Computed values

Crystal & Symmetry & Functional & E$_f$ [eV per atom] \\
\hline
W$_5$Cu & C2/m, No. 12 & PBEsol & 0.39 \\
NbCr$_2$B$_4$ & Immm, No. 71 & MACE-MPA-0 (machine-learned potential) & -0.55 \\